Formula & Case & Method & Remark & Restoring force on Cu at 108.06 fs [eV/Å] & Restoring force on Cu at 135.06 fs [eV/Å] & Restoring force on Cu at 162.06 fs [eV/Å] \\
\hline
O/Cu(111) at a coverage of 9.1 atoms/nm² & recoil ejection of Cu from the surface, θ = 0° kick along the outward normal to Cu, 7.825 eV, anchored by 6 Cu-Cu and 2 Cu-O bonds, 0.75 Å below the highest atom, 0.66 nm² cell, 0 K, single trajectory & r2SCAN molecular dynamics & may be off, as the trajectory didn't conserve energy well & 0.63 & 0.42 & 0.10 \\